First-principles data

## amorphous indium gallium oxide with an atomic In:Ga ratio of 1:5, Ga atom (neighbours O at 1.93, 1.94, 1.98 and 1.99 Å; H at 1.58 Å; nearest metal Ga at 2.85 Å; 1.58 Å from the defect) at interstitial H (charge -1; as H on metal; nearest metals Ga at 1.6 Å, Ga at 2.1 Å, In at 2.9 Å, Ga at 3.0 Å and Ga at 3.0 Å)
r2SCAN ΔSCF results
remark: not checked against measurements; a learned potential made the glass; usually not the lowest form at this charge; without the cell's charged background, about 0.2 eV higher per unit of positive charge
core-level Ga 2p binding-energy shift (relative to its element's mean in the defect-free film): -0.60 eV